Calculated properties

Within DFT-r2SCAN, InAg2Sn4 (C2/m, no. 12) is found to have a DOS within ~0.2 eV of EF of 0.443 states/eV per atom.

Se (C2/m, no. 12) was studied in DFT (LDA) (remark: doubtful), where its DOS within ~0.2 eV of EF equals 0.140 states/eV per atom.

Within HLE17, Zr5Ni3 (P4/mmm, no. 123) is found to have a DOS within ~0.2 eV of EF of 1.175 states/eV per atom.

Within DFT-PBEsol, In2Al3N3P2 (R3m) (+3% uniaxial strain along [0001]) is found to have a DOS within ~0.2 eV of EF of 0.180 states/eV per atom, an E_strain of 9.133 meV atom⁻¹ and an axial stress under uniaxial loading (tensile positive) of 5.590 GPa.